{"formula": "palladium monosilicide", "sg": "C2/m", "case": "on the lattice of NiSi", "xc": "r²SCAN", "density of states within about 0.2 eV of the Fermi level [states/eV per atom]": 0.220, "shear modulus (Hill average) [GPa]": 79.98, "Young's modulus (Hill average) [GPa]": 226.7, "Poisson's ratio (Hill average)": 0.417, "longitudinal speed of sound in a polycrystal [km/s]": 7.721, "transverse speed of sound in a polycrystal [km/s]": 2.913}
{"formula": "Hf₂IrAl₅ intermetallic", "sg": "C2/m", "case": "on the lattice of Ti2IrAl5", "xc": "GGA-PBEsol", "density of states within about 0.2 eV of the Fermi level [states/eV per atom]": 0.421}
{"formula": "1T-tantalum(IV) sulfide", "sg": "P3̄m1", "xc": "LDA+SOC", "density of states within about 0.2 eV of the Fermi level [states/eV per atom]": 0.505}
{"formula": "Ni₄In intermetallic", "sg": "Imma", "xc": "GGA-PBEsol", "density of states within about 0.2 eV of the Fermi level [states/eV per atom]": 1.097, "spin polarisation near the Fermi level [%]": -33.10, "shear modulus (Hill average) [GPa]": 59.67, "Young's modulus (Hill average) [GPa]": 161.3, "largest spin moment on one atom [μB]": 0.293, "Poisson's ratio (Hill average)": 0.352}